DFT results

Na2MoO4 in Fd-3m by AFQMC on cohesion (with the RPA's size correction) -> atomisation energy per atom calculated with AFQMC 4.966 eV atom⁻¹, relative correlation contribution to the cohesive energy 51 %
BaZn₂O₃ in No. 71 by AFQMC on cohesion (with the RPA's size correction) -> atomisation energy per atom calculated with AFQMC 4.24 eV atom⁻¹, relative correlation contribution to the cohesive energy 41.5 %
Mg₂ZnO₃ in No. 164 by AFQMC on cohesion (with the RPA's size correction) -> atomisation energy per atom calculated with AFQMC 4.66 eV atom⁻¹, relative correlation contribution to the cohesive energy 33.1 %
BaZnOS in Cmcm by AFQMC on cohesion (with the RPA's size correction) -> atomisation energy per atom calculated with AFQMC 4.331 eV atom⁻¹, relative correlation contribution to the cohesive energy 36 %
CuMg₂GaS₄ in No. 121 by AFQMC on cohesion (with the RPA's size correction) -> atomisation energy per atom calculated with AFQMC 3.93 eV atom⁻¹, relative correlation contribution to the cohesive energy 35 %
Sc2Ti2O7 in C2/m by AFQMC on cohesion (with the RPA's size correction) -> atomisation energy per atom calculated with AFQMC 6.826 eV atom⁻¹, relative correlation contribution to the cohesive energy 36 %
3C-silicon carbide by AFQMC on cohesion (with the RPA's size correction) -> atomisation energy per atom calculated with AFQMC 6.47 eV atom⁻¹, relative correlation contribution to the cohesive energy 31 % [measured: cohesive energy 6.15 eV per atom (zincblende)]
BeMoO₄ (beryllium molybdate) in No. 82 by AFQMC on cohesion (with the RPA's size correction) -> atomisation energy per atom calculated with AFQMC 5.73 eV atom⁻¹, relative correlation contribution to the cohesive energy 45.9 %
CaO3 in Aea2 by AFQMC on cohesion (with the RPA's size correction) -> atomisation energy per atom calculated with AFQMC 4.05 eV atom⁻¹, relative correlation contribution to the cohesive energy 53 %
Ruddlesden–Popper Cs₂PbBr₄ by AFQMC on cohesion (with the RPA's size correction) -> atomisation energy per atom calculated with AFQMC 3.12 eV atom⁻¹, relative correlation contribution to the cohesive energy 32.6 %
Al₃O₃N in No. 166 by AFQMC on cohesion (with the RPA's size correction) -> atomisation energy per atom calculated with AFQMC 6.23 eV atom⁻¹, relative correlation contribution to the cohesive energy 31 %
RuSi4P4 in P1 by AFQMC on cohesion (with the RPA's size correction) -> atomisation energy per atom calculated with AFQMC 4.84 eV atom⁻¹, relative correlation contribution to the cohesive energy 54 %
SrSiF₆ (strontium hexafluorosilicate) in No. 225 by AFQMC on cohesion (with the RPA's size correction) -> atomisation energy per atom calculated with AFQMC 5.20 eV atom⁻¹, relative correlation contribution to the cohesive energy 24.4 %
RbOH (rubidium hydroxide) in No. 36 by AFQMC on cohesion (with the RPA's size correction) -> atomisation energy per atom calculated with AFQMC 3.42 eV atom⁻¹, relative correlation contribution to the cohesive energy 40 %
Mg2NbN3 in C2/c by AFQMC on cohesion (with the RPA's size correction) -> atomisation energy per atom calculated with AFQMC 5.342 eV atom⁻¹, relative correlation contribution to the cohesive energy 46 %
HgIn2Se4 in I-4 by AFQMC on cohesion (with the RPA's size correction) -> atomisation energy per atom calculated with AFQMC 2.89 eV atom⁻¹, relative correlation contribution to the cohesive energy 48 %
normal spinel magnesium aluminate by AFQMC on cohesion (with the RPA's size correction) -> atomisation energy per atom calculated with AFQMC 6.16 eV atom⁻¹, relative correlation contribution to the cohesive energy 29 % [measured: cohesive energy 6.101 eV per atom]
Mg2CdO3 in P-3m1 by AFQMC on cohesion (with the RPA's size correction) -> atomisation energy per atom calculated with AFQMC 4.45 eV atom⁻¹, relative correlation contribution to the cohesive energy 36 %
CuZn₂GaTe₄ in No. 121 by AFQMC on cohesion (with the RPA's size correction) -> atomisation energy per atom calculated with AFQMC 2.831 eV atom⁻¹, relative correlation contribution to the cohesive energy 49 %
AgBiBr₄ in No. 10 by AFQMC on cohesion (with the RPA's size correction) -> atomisation energy per atom calculated with AFQMC 2.55 eV atom⁻¹, relative correlation contribution to the cohesive energy 54 %
cubic cadmium fluoride by AFQMC on cohesion (with the RPA's size correction) -> atomisation energy per atom calculated with AFQMC 3.43 eV atom⁻¹, relative correlation contribution to the cohesive energy 31.6 % [measured: cohesive energy 3.32 eV per atom (heats of formation)]
Rb₃AsS₄ (rubidium tetrathioarsenate) in No. 217 by AFQMC on cohesion (with the RPA's size correction) -> atomisation energy per atom calculated with AFQMC 3.21 eV atom⁻¹, relative correlation contribution to the cohesive energy 43 %
ZnGaAlTe4 in I-4 by AFQMC on cohesion (with the RPA's size correction) -> atomisation energy per atom calculated with AFQMC 3.011 eV atom⁻¹, relative correlation contribution to the cohesive energy 46 %
LiSrRhF₆ in No. 149 by AFQMC on cohesion (with the RPA's size correction) -> atomisation energy per atom calculated with AFQMC 4.46 eV atom⁻¹, relative correlation contribution to the cohesive energy 31 %
SrAl₂O₄ (strontium aluminate) in No. 5 by AFQMC on cohesion (with the RPA's size correction) -> atomisation energy per atom calculated with AFQMC 6.17 eV atom⁻¹, relative correlation contribution to the cohesive energy 28 %
Ruddlesden-Popper barium orthostannate by AFQMC on cohesion (with the RPA's size correction) -> atomisation energy per atom calculated with AFQMC 5.23 eV atom⁻¹, relative correlation contribution to the cohesive energy 40.3 %
Ba₂Sr(AsO₄)₂ in No. 166 by AFQMC on cohesion (with the RPA's size correction) -> atomisation energy per atom calculated with AFQMC 5.16 eV atom⁻¹, relative correlation contribution to the cohesive energy 41 %
BaMg₂(PO₄)₂ in No. 147 by AFQMC on cohesion (with the RPA's size correction) -> atomisation energy per atom calculated with AFQMC 5.59 eV atom⁻¹, relative correlation contribution to the cohesive energy 33 %
NaLiZnS2 in P3m1 by AFQMC on cohesion (with the RPA's size correction) -> atomisation energy per atom calculated with AFQMC 3.32 eV atom⁻¹, relative correlation contribution to the cohesive energy 33 %
Cs₂GeCl₆ (cesium hexachlorogermanate) in No. 225 by AFQMC on cohesion (with the RPA's size correction) -> atomisation energy per atom calculated with AFQMC 3.22 eV atom⁻¹, relative correlation contribution to the cohesive energy 36.3 %
AuAsO₄ in No. 15 by AFQMC on cohesion (with the RPA's size correction) -> atomisation energy per atom calculated with AFQMC 3.70 eV atom⁻¹, relative correlation contribution to the cohesive energy 64 %
SiPN3 in P21 by AFQMC on cohesion (with the RPA's size correction) -> atomisation energy per atom calculated with AFQMC 5.349 eV atom⁻¹, relative correlation contribution to the cohesive energy 44 %